Simulation summary

Formula & Symmetry & Case & Theory & Remark & Result \\
\hline
NbAu4Ag & P4/mmm & neutral Ag vacancy, 24-atom cell & mBEEF & - & mean density of states in a window of roughly ±0.4 eV centred on EF 0.474 states/eV per atom \\
tetragonal PdNiGa & P4/nmm, no. 129 & - & HSE06 hybrid DFT & - & mean density of states in a window of roughly ±0.4 eV centred on EF 0.367 states/eV per atom \\
orthorhombic Fe₆AlSi₅ & Immm, no. 71 & - & HSE06 hybrid DFT & - & mean density of states in a window of roughly ±0.4 eV centred on EF 0.106 states/eV per atom \\
RuRhCo2Ni & Cm & - & r²SCAN+rVV10 & - & mean density of states in a window of roughly ±0.4 eV centred on EF 1.134 states/eV per atom; spin polarization P close to the Fermi level -15.11 %; largest atomic spin magnetic moment 2.033 μ_B \\
monoclinic Pt₂NiCu₂Al₇ & Cm, no. 8 & point defect Al_{Cu} (q = 0) (next to 5 Al and 3 Ni), supercell size: 36 atoms & HISS & doubtful & mean density of states in a window of roughly ±0.4 eV centred on EF 0.340 states/eV per atom \\
tetragonal La₂AuGa₇ & P4̄m2, no. 115 & point defect Cᵢ (q = 0), supercell size: 30 atoms & r2SCAN meta-GGA & - & mean density of states in a window of roughly ±0.4 eV centred on EF 0.281 states/eV per atom \\
GaAlAs2 & P-3m1 & Si substituting for Ga, 1 in 9 & r2SCAN meta-GGA & - & mean density of states in a window of roughly ±0.4 eV centred on EF 0.309 states/eV per atom \\
tetragonal ZrTa₃Nb₄ & P4/mmm, no. 123 & point defect V_{Zr} (q = 0), supercell size: 32 atoms & rev-vdW-DF2 & - & mean density of states in a window of roughly ±0.4 eV centred on EF 1.275 states/eV per atom \\